compound; symmetry; method; result
SnZrMgO₄; P2₁/c; r²SCAN+rVV10; atomic volume 13.4 Å³/atom
InLaS₂; I4₁/amd; optB86b-vdW; ΔHf -1.45 eV atom⁻¹
HgRh₂Y; P4/mmm; r²SCAN+rVV10; calculated band-gap energy 0.00 eV
SnRuSi₂As₅; P4mm; r²SCAN+rVV10; "density 5.85 g/cm3; energy relative to competing phases 318 meV/atom; cohesive energy per atom 3.82 eV atom⁻¹; N(EF) 0.41 per eV per atom"
CoNiSe₄; P2₁/c; r²SCAN; "lowest Γ-point optical vibrational wavenumber 109 1/cm; maximum phonon frequency ω_max at the Gamma point (no NAC) 252 1/cm"
orthorhombic RhLaO₃; -; r²SCAN+rVV10; bulk elastic modulus 197 GPa
Li3Sc3MgCu4Ga4; R3m; GGA-PBEsol; ΔHf -0.37 eV atom⁻¹
Sn₂O₄Se; C2/m; r²SCAN+rVV10; calculated band-gap energy 2.18 eV